{"formula": "TiSSe", "case": "sheet, -1.2% in-plane biaxial strain", "xc": "GFN1-xTB (tight binding)", "energy relative to the unstrained cell [meV/atom]": 1.657, "mean in-plane stress, positive in tension [N/m]": -0.580}
{"formula": "Au4PbSiP2Bi2", "sg": "Amm2", "xc": "PET-OMat-S (machine-learned potential)", "formation energy [eV/atom]": 0.2}
{"formula": "MnFe2PdNi12", "sg": "R-3m", "xc": "PET-OMat-S (machine-learned potential)", "elastic constant C44 [GPa]": 75.34}
{"formula": "Al2Sc2C2Si", "sg": "R3m", "xc": "PBEsol", "calculated band gap [eV]": 0.0}
{"formula": "InBPAs", "sg": "Ima2", "xc": "LAK", "remark": "doubtful: it includes the strain energy of another functional's geometry", "energy relative to the Pm order [meV/atom]": -0.675}
{"formula": "zinc-blende TiC", "sg": "F-43m", "xc": "r2SCAN", "remark": "doubtful", "hole mass (harmonic mean over directions) [m_e]": 0.905}
{"formula": "AlIn2Sb3", "sg": "Imm2", "case": "using the Ga2AlSb3 cell parameters", "xc": "PBE", "hole mass (harmonic mean over directions) [m_e]": 0.133}
{"formula": "ordered RbTa0.5Nb0.5O3", "sg": "Pm", "xc": "PBE", "calculated smallest direct gap [eV]": 2.506}
{"formula": "C36 Co2Ti", "sg": "P63/mmc", "experiment": "a = 4.72 Å (Co2Ti(h), hexagonal)", "xc": "PBEsol", "lattice constant a [Å]": 4.641, "lattice constant c [Å]": 15.11, "density [g/cm³]": 7.813, "mean distance to the nearest neighbour [Å]": 2.436}
{"formula": "VReSe4", "sg": "P-6m2", "case": "at 6 GPa", "xc": "rev-vdW-DF2", "lattice constant a [Å]": 3.225, "lattice constant c [Å]": 11.89, "density [g/cm³]": 8.579, "mean distance to the nearest neighbour [Å]": 2.483, "shortest distance from V to its first shell of neighbours [Å]": 2.444, "longest distance from V to its first shell of neighbours [Å]": 2.444}
{"formula": "PbNiRhMn", "sg": "F-43m", "xc": "r2SCAN", "magnetic moment [μB/atom]": 1.2}
{"formula": "PbCsI2Br", "sg": "P4/mmm", "case": "under an applied pressure of 4 GPa", "xc": "HSE06@PBE", "calculated smallest direct gap [eV]": 0.835}